Calculated properties

mBEEF gives the neutral O vacancy (VO) (site 2 of 8) in MgGeNb₂O₈ (Cm, No. 8) (36-atom supercell, elemental reference states) (remark: doubtful: it includes the strain energy of another functional's geometry) a formation energy of 5.42 eV.
rSCAN predicts that rubidium manganese fluoride (Rb₂MnF₅) (P4/mmm, No. 123) (remark: not the ground state; doubtful: it includes the strain energy of another functional's geometry) has a formation energy of -2.99 eV/atom.
r²SCAN predicts that strontium silver telluride (SrAg₂Te₂) (C2/c, No. 15) has a theoretical band gap of 1.49 eV.
r²SCAN predicts that titanium iridium germanide (Ti₆IrGe₂) (P6̄2m, No. 189) has a density of states within about 0.4 eV of the Fermi level of 0.968 states/eV per atom.
MACE-MPA-0 (machine-learned potential) gives the (112̄0) facet of Ag₂SrSeTe (P3m1, No. 156) (d_slab = 9.0 Å) a surface energy of 0.35 J/m2.
PBEsol gives the (110) facet of YTi₂Ru₃ intermetallic (P4/mmm, No. 123) (d_slab = 4.4 Å) a surface energy of 2.08 J/m2.
PBEsol gives the (112̄0) facet of Ac₂S₂Te (P3̄m1, No. 164) (d_slab = 4.8 Å) an electron affinity of 2.62 eV.
HSE06 predicts that Pb substituting for Si (site 5 of 6) in Si3GeSn2 (P3m1) (1 in 18) (remark: doubtful: it includes the strain energy of another functional's geometry) has a substitution energy of 0.89 eV.